Computed values

Calculations on BF3 adsorbed on fluorinated anatase TiO2(101), with 5.2 terminal F and 5.2 bridging F per nm² (coverage 0.86 per nm², intact) with rev-vdW-DF2//r²SCAN+rVV10 (remark: not checked against measurements) yield a binding energy to the surface (negative if bound) of -0.18 eV.
Calculations on amorphous Ru50Ti50 with one Ru atom replaced by Au (averaged over the different sites) with RPBE on r²SCAN geometries (remark: not checked against measurements; a learned potential made the glass; some hops end in hardly any well; sites were chosen for an easy hop of the host's atom) yield a migration barrier into a neighboring Ru vacancy of 0.40 eV.